- RbCrSe2 (space group R-3m, rhombohedral), (11-20) face, 5.7 Å film: optB88-vdW net magnetization 0.75 μB/atom
- TaFeAs (space group P-62m, hexagonal): MGGAC net magnetization 0.62 μB/atom
- BaMoF6, (11-20) film, about 11 Å thick (on the ordered crystal's own axes), with Cl for the outermost F: PBEsol net magnetization 0.25 μB/atom
- Zr2VC (space group P63/mmc), (11-20) surface, 6.4 Å film: r2SCAN+D3(BJ)-ATM (remark: doubtful) net magnetization 0.26 μB/atom
- CaPdMnGe2 (space group I-4m2), (100) surface, 6.2 Å film: HSE06 net magnetization 0.81 μB/atom
- MnFe2Ni3 (space group Amm2, orthorhombic), (110) face, 4.9 Å film: PBEsol net magnetization 1.85 μB/atom
- CuAuO2 (space group P6_3/mmc, hexagonal), (10-10) face, 7.7 Å film: HISS net magnetization 0.06 μB/atom
- Cs2MoOF5, (100) film, about 10 Å thick ({110} on the underlying cubic axes): HSE06 net magnetization 0.11 μB/atom
- Li3OsO4 (space group C2/m), (010) surface, 4.3 Å film: N12 (remark: not the ground state) net magnetization 0.21 μB/atom
- CoNi4Ag3 (space group Cmmm, orthorhombic): HSE06 net magnetization 0.72 μB/atom
- CuO2Br (space group R-3m, rhombohedral), (11-20) face, 6.3 Å film: PBEsol net magnetization 0.00 μB/atom
- Pb2FeTaO6 (space group I4/m), (100) surface, 11.2 Å film: HSE06 (remark: not the ground state) net magnetization 0.50 μB/atom
- RhCo (space group C2/m, monoclinic), (001) face, 8.6 Å film: r2SCAN net magnetization 1.57 μB/atom
- Cr2Ag2SbS6 (space group C2/m, monoclinic), (010) face, 10.7 Å film: TM net magnetization 0.45 μB/atom
- Co3Ni (space group Pmmn, orthorhombic), (001) face, 12.8 Å film: r2SCAN+rVV10 net magnetization 1.55 μB/atom
- RbKMoCl4Br2 (space group C2, monoclinic): HISS net magnetization 0.22 μB/atom
- RhNi3Pd2 (space group P4/mmm, tetragonal): BEEF-vdW net magnetization 0.60 μB/atom
- UCoAl (space group P-62m, hexagonal), (10-10) face, 16.7 Å film: PBEsol (remark: doubtful) net magnetization 0.39 μB/atom
- YHo2Cs3Se6 (space group C2/m, monoclinic): PBEsol+SOC (remark: not the ground state) net magnetization 0.64 μB/atom
- CaCrO3 (space group Pnma, orthorhombic): r2SCAN (remark: not the ground state) net magnetization 0.40 μB/atom
- NbMnAs (space group P-62m, hexagonal), (10-10) face, 5.6 Å film: r2SCAN (remark: not the ground state) net magnetization 0.95 μB/atom
- MnFeAs (space group F-43m, cubic): MS-PBEl (remark: doubtful) net magnetization 0.67 μB/atom
- EuH2 (space group Pnma), (001) surface, 3.5 Å film: r2SCAN net magnetization 2.33 μB/atom
- Np2Pd2In (space group P4/mbm, tetragonal), (100) face, 3.8 Å film: LDA (remark: not the ground state) net magnetization 1.71 μB/atom
- Mn3NiSn8 (space group P422): BEEF-vdW (remark: not the ground state) net magnetization 0.73 μB/atom
- Ba2EuCu6Al3 (space group C2/m, monoclinic): PBEsol net magnetization 0.59 μB/atom
- Rb2RhF6 (space group P-3m1), (11-20) surface, 8.8 Å film: r2SCAN+D3(BJ) net magnetization 0.11 μB/atom
- HfZrVS6 (space group P312, trigonal): rVV10 net magnetization 0.11 μB/atom
- BaSr2RhO5 (space group Immm, orthorhombic), (100) face, 7.6 Å film: HSEsol net magnetization 0.11 μB/atom
- TiPd2Zn3 (space group P4mm, tetragonal), (110) face, 6.7 Å film: r2SCAN net magnetization 0.14 μB/atom
- Mn2GeSe4 (space group I-42m, tetragonal): PBEsol (remark: not the ground state) net magnetization 1.41 μB/atom
- CoPt2Cu (space group R3m, rhombohedral): r2SCAN+rVV10 net magnetization 0.59 μB/atom